Calculated properties

Compound  Space group  Functional  Optical absorption per unit volume of a small spherical particle in water between 400 and 700 nm [μm²/μm³]  Optical absorption per unit volume of a small spherical particle in water between 700 and 1350 nm [μm²/μm³]
V-W-Mo compound VW5Mo4  P4/mmm  r2SCAN meta-GGA  10  4.2
Y-Rh-Sn compound YRh4Sn  F-43m  r2SCAN meta-GGA  15  3.0
Sc-Mo-Ga compound Sc2MoGa5  I4mm  r2SCAN meta-GGA  10  3.9
La-Pd compound LaPd12  I4/mmm  r2SCAN meta-GGA  16  4.5
Sc-Co-Al compound Sc3Co2Al  P4/mmm  r2SCAN meta-GGA  12  6.8
Rh-Zn-Al compound Rh4ZnAl3  I4/mmm  r2SCAN meta-GGA  16  6.2
Y2CoIr3Si4  P-4m2  r2SCAN meta-GGA  20  5.4
ordered In0.5Al0.5  P2_1/m  r2SCAN meta-GGA  2.3  0.85
Y-Pt-Ga compound YPt2Ga  P6_3/mmc  r2SCAN meta-GGA  22  5.2
Ca-Zn-Bi compound Ca5Zn2Bi5  C2/m  r2SCAN+rVV10  12  4.4
HfTe  I41md  r2SCAN meta-GGA  13  4.5
Ba-Ni-Zn compound Ba4NiZn3  Pmm2  r2SCAN meta-GGA  36  7.3
Cu-Ag compound Cu3Ag4  I4/mmm  r2SCAN meta-GGA  33  0.82
Sc-Hf-Zr compound ScHf5Zr6  Cmmm  r2SCAN meta-GGA  18  5.0
titanium vanadium silicide Ti4VSi3  I4/mcm  r2SCAN meta-GGA  13  5.8
Sc-Hf-Pd-Al compound ScHfPd2Al4  Amm2  r2SCAN meta-GGA  16  4.4
holmium iron oxide Ho2Fe2O7  Fd-3m  r2SCAN+U  12  15
Hf2ZrCo  Pnma  r2SCAN meta-GGA  14  4.3
Ca-La-Rh compound Ca2LaRh9  R-3m  r2SCAN meta-GGA  13  3.4
calcium rhodium boride CaRhB4  Cmmm  r2SCAN meta-GGA  11  4.1
La2Ir2In  P4/mbm  r2SCAN meta-GGA  14  3.8
Rh-Cd-In compound Rh2CdIn  Fm-3m  r2SCAN meta-GGA  20  6.3
Mg-Co-Ga compound Mg2CoGa8  P4/mmm  r2SCAN meta-GGA  7.4  2.2
Rh2Zn2Ga  P4/mbm  r2SCAN meta-GGA  19  3.1